DFT results

Q: What does GGA-PBEsol give for the (100) surface of AuAgIn (I4mm) (10.7 Å film)?
A: The surface energy is 0.91 J/m2.

Q: What does r²SCAN give for As substituting for S in Pb4SnSSe4 (R3m) (1 in 4)?
A: The lattice constant a is 4.301 Å, the lattice constant c is 53.06 Å, the mean distance from the doped site to its 6 nearest neighbours is 2.947 Å and the change in volume per atom is -0.382 %.

Q: What does HSE give for a neutral Zr vacancy defect (Vac_Zr) (site 1 of 2) in CuGaZr (P6̄m2) (vs. pure elements, 36 atoms/cell) (remark: doubtful: it includes the strain energy of another functional's geometry)?
A: The formation energy is 3.90 eV.

Task: estimate the GGA-PBEsol result for Al substituting for Ga in MgPt5Ga (P4/mmm) (1 in 4).
Answer: density of states within about 0.4 eV of the Fermi level 0.759 states/eV per atom

Q: What does HISS give for In₃RhSn₂Sr₃(101̄0) surface (P6̄2m) (film 6.7 angstroms in thickness) (remark: doubtful: it includes the strain energy of another functional's geometry)?
A: The surface energy is 0.79 J/m2.

Task: estimate the HSE result for Pt2SSe2Te (P21).
Answer: theoretical smallest direct gap 1.887 eV

Task: estimate the HSE result for a Ge-on-Cu substitution (Ge_Cu) in wurtzite-stannite Cu₂HgS₄Si (1 out of 8).
Answer: theoretical widest gap near the Fermi level 1.342 eV and theoretical gap between filled and empty levels 0.000 eV

Task: estimate the DFT-LDA result for a Cl-on-F substitution (Cl_F) in CaCs₂F₆Mn (Fm3̄m) (1 out of 18).
Answer: net spin moment of the cell 15 μB and largest spin moment on one atom 4.870 μB

Q: What does GGA-PBEsol give for a Cl-on-Se substitution (Cl_Se) in La₂RhSe (R3̄m) (1 out of 7)?
A: The density of states within about 0.4 eV of the Fermi level is 0.517 states/eV per atom.

Task: estimate the r²SCAN result for a neutral Au antisite on the Rh site (Au_Rh) in Au₂RhZn₃ (P4/mmm) (vs. pure elements, 24 atoms/cell).
Answer: formation energy 0.67 eV

Task: estimate the r²SCAN+SOC result for Al₂Ga₂La (I4/mmm).
Answer: density of states within about 0.4 eV of the Fermi level 0.419 states/eV per atom

Q: What does r²SCAN+rVV10 give for a neutral Cr-on-Mo antisite in Hf2Mo3Cr (R-3m) (24-atom cell)?
A: The density of states within about 0.4 eV of the Fermi level is 0.594 states/eV per atom.